Calculated properties

AsI₆P (space group No. 146) was studied in LDA (VWN) (remark: doubtful: it includes the strain energy of another functional's geometry), where its energy of mixing from PI3 and AsI3 in the R-3 structure equals -3.699 meV/atom.